Task: estimate the transition-state theory on rev-vdW-DF2//r2SCAN+rVV10 result for the reaction [C4H9S]* + CoCp2 → C5H5* + [C4H9S]Co(C5H5) (CoCp2 = bis(cyclopentadienyl)cobalt) at a full inhibitor layer of butanethiol (bound by BuSH → C4H9S* + ½ H2; 5.7 per nm²) on pristine Ru(0001) (lateral cell area 1.57 nm², under 10 Pa of gas) (remark: not checked against measurements; from a constrained structure, not a true saddle; the final products' energy is unknown; with estimated vibrations).
Answer: base-10 logarithm of the per-site net rate in s⁻¹ at 150 °C, assuming no competing reactions -68.8, base-10 logarithm of the per-site net rate in s⁻¹ at 250 °C, assuming no competing reactions -55.8 and base-10 logarithm of the per-site net rate in s⁻¹ at 350 °C, assuming no competing reactions -46.9

Task: estimate the transition-state theory on HSE06-D3(BJ)//r2SCAN+rVV10 result for trichloro(cyclopentadienyl)hafnium adsorbed on a full inhibitor layer of acetic acid (bound by AcOH + OH* → C2H3O2* + H2O; 6.7 per nm²) on non-crystalline HfO2 with 6.7 surface OH groups per square nanometer (surface cell area 1.19 nm²) (remark: not checked against measurements; one patch of a glass that a learned potential made; with estimated vibrations).
Answer: Arrhenius activation energy of molecular desorption at 250 °C 1.16 eV, log10 of the molecular desorption rate constant in s⁻¹ at 150 °C 5.9, log10 of the molecular desorption rate constant in s⁻¹ at 250 °C 8.6 and log10 of the molecular desorption rate constant in s⁻¹ at 350 °C 10.4

Task: estimate the rev-vdW-DF2//r2SCAN+rVV10 result for the reaction [C8H18O3P]H* + MoCl5 → [C8H18O3P]MoCl4* + HCl at a full inhibitor layer of octylphosphonic acid (bound by OctPO3H2 → PC8H18O3* + ½ H2; 5.4 per nm²) on bare W(110) (1.48 nm² cell) (remark: not checked against measurements; from a constrained structure, not a true saddle; the adsorbed precursor is ionized, so this holds only at about one per cell).
Answer: ΔE‡ (from the adsorbed state) 3.71 eV

Q: What does transition-state theory on optB88-vdW//r2SCAN+rVV10 give for the reaction C2H5S* → C2H4 + S* + H* at a full inhibitor layer of diethyl sulfide (bound by Et2S → C2H5S* + C2H5*; 2.2 per nm²) on clean TiN(100) (surface cell area 1.78 nm²) (remark: r2SCAN+rVV10 missed its lab check on layers' densities and losses; with estimated vibrations)?
A: The k_B T² d ln k_fwd/dT at 250 °C is 1.85 eV, the base-10 logarithm of the forward rate constant in s⁻¹ at 250 °C is -4.3, the common logarithm of the rate coefficient for the reverse process (per second) at 250 °C is 8.7, the activation energy from the local Arrhenius slope for gaseous product desorption at 250 °C is 0.40 eV and the log10 k_des (k_des in s⁻¹) for the gaseous product at 250 °C is 11.7.

Task: estimate the transition-state theory on optB88-vdW//r2SCAN+rVV10 result for the reaction O-[C10H23Si]* + Ru(EtCp)2 → O-Ru(EtCp)* + [C10H23Si]EtCp (Ru(EtCp)2 = bis(ethylcyclopentadienyl)ruthenium) at a full inhibitor layer of (dimethylamino)dimethyl(octyl)silane (bound by SiMe2(nOct)(NMe2) + H* → SiC10H23* + C2H7N; 2.8 per nm²) on non-crystalline SiO2 with 4.1 surface OH groups per square nanometer (lateral cell area 1.45 nm², under 10 Pa of gas) (remark: not checked against measurements; a structure isn't fully relaxed; from a constrained structure, not a true saddle; one patch of a glass that a learned potential made; the slab has a lower form; with estimated vibrations).
Answer: Arrhenius activation energy at 250 °C, relative to the adsorbed state 5.62 eV, log10[k(250 °C)/s⁻¹] for the adsorbed precursor state reacting -43.1 and log10 of the fraction of impinging molecules that react at 250 °C -48.6

Q: What does transition-state theory on optB88-vdW//r2SCAN+rVV10 give for Mo(CO)6 adsorbed on a full inhibitor layer of trimethoxy(phenyl)silane (bound by SiPh(OMe)3 + H* → SiC8H11O2* + CH4O; 1.8 per nm²) on non-crystalline Al2O3 with 7.2 surface OH groups per square nanometer (lateral cell area 1.11 nm², under 10 Pa of gas) (remark: not checked against measurements; one patch of a glass that a learned potential made; the slab has a lower form; with estimated vibrations)?
A: The log10 θ_mol,eq (fractional, non-reactive) at 250 °C is -5.9.

Q: What does rev-vdW-DF2//r2SCAN+rVV10 give for the reaction Ta(NtBu)(NMe2)3 → Ta(NtBu)(NMe2)2* + NMe2* (Ta(NtBu)(NMe2)3 = (tert-butylimido)tris(dimethylamido)tantalum) at a full inhibitor layer of aniline (bound by aniline → C6H6N* + ½ H2; 2.6 per nm²) on pristine Mo(110) (surface cell area 1.54 nm²) (remark: not checked against measurements; from a constrained structure, not a true saddle)?
A: The TS energy relative to separated reactants is 2.91 eV, the ΔE‡ (from the adsorbed state) is 3.72 eV and the transition-state energy difference between the inhibited and uninhibited surfaces (inhibited − uninhibited, each at its best site) is 6.31 eV.

Q: What does rev-vdW-DF2//r2SCAN+rVV10 give for the reaction Ru(tmm)(CO)3 → Ru(tmm)(CO)2* + CO* (Ru(tmm)(CO)3 = tricarbonyl(trimethylenemethane)ruthenium) at a full inhibitor layer of imidazole (bound by imidazole → C3H3N2* + ½ H2; 6.1 per nm²), less one molecule per cell, on pristine Cu(111) (surface cell area 1.48 nm²) (remark: not checked against measurements; an unconfirmed saddle)?
A: The TS energy relative to separated reactants is 1.59 eV, the ΔE‡ (from the adsorbed state) is 2.07 eV and the transition-state energy difference between the inhibited and uninhibited surfaces (inhibited − uninhibited, each at its best site) is 1.64 eV.